Computed values

* paraelectric LiNbO3: GGA-PBEsol structural energy difference relative to the C2/c form -15.16 meV/atom